Calculated properties

tetragonal BaTiO3 in P4mm, tetragonal, substitutional copper on the titanium site, optimal growth conditions for forming the defect by r2SCAN with HSE06 band edges (remark: further charges may be stable; By its imaginary polar vibration the perfect crystal would distort at 0 K, and these numbers are for the undistorted form) -> defect formation enthalpy with the Fermi energy at midgap 0.19 eV
BaMgSi in P4/nmm, neutral Ba vacancy, Ba-rich by r2SCAN -> formation energy without structural relaxation 2.92 eV